First-principles data

compound	case	method	remark	result
polar orthorhombic (Pca21) Hf0.25Zr0.75O2 with Ca on 6.25% of the cation sites and compensating vacancies on 3.12% of the O sites	stress-free, one quasi-random Zr23Hf7Ca2O62 cell, single domain, axis 1 the long one and 3 along the polarization as counted from fluorite	LDA	not checked against measurements	piezoelectric strain coefficient d33 -2.9 pm/V; piezoelectric strain coefficient d31 1.7 pm/V; piezoelectric strain coefficient d32 -3.9 pm/V; piezoelectric strain coefficient d15 -0.5 pm/V; piezoelectric strain coefficient d24 8.6 pm/V; effective piezoelectric coefficient d33,f of a clamped film along c -3.69 pm/V
SnO₂ in the amorphous state	one He atom	transition-state theory on r2SCAN on r2SCAN+rVV10 geometries	not checked against measurements; a learned potential made the glass; uncertain by an order of magnitude or more; a real film may be far more permeable	dilute-gas permeability at 25 °C (log10 of the value in mol/(m s Pa), median of 5 cells) -43.6; dilute-gas permeability at 200 °C (log10 of the value in mol/(m s Pa), median of 5 cells) -32.3; dilute-gas permeability at 400 °C (log10 of the value in mol/(m s Pa), median of 5 cells) -26.7
single N atom on suspended graphene containing a double vacancy	-	RPBE-D3(0) on r2SCAN+rVV10 geometries	barely checked against measurements	Eb (most stable site, vs. free atom, positive when bound) 6.71 eV; E(adsorbed) − E(sheet) − ½E(N₂), deepest site -1.68 eV; deepest-site energy referenced to an adatom on the defect-free sheet -6.05 eV
dissociation of adsorbed SiH₃CH₃ into adsorbed SiH₂CH₃ and H on Co/Si-terminated CoSi(100) with 8.5 preadsorbed Cl atoms per nm²	surface cell area 1.17 nm²	optB88-vdW//rev-vdW-DF2	the same calculation in rev-vdW-DF2 missed its lab check on clean surfaces' barriers; the surface itself rearranges; it binds differently on the clean surface	ETS(covered) − ETS(clean), both relative to the gas phase 1.71 eV